Simulation summary

| Crystal | Symmetry | Functional | V/N [Å^3/atom] |
|---|---|---|---|
| Ca3ZnV2O8 | R-3m | PBEsol | 12 |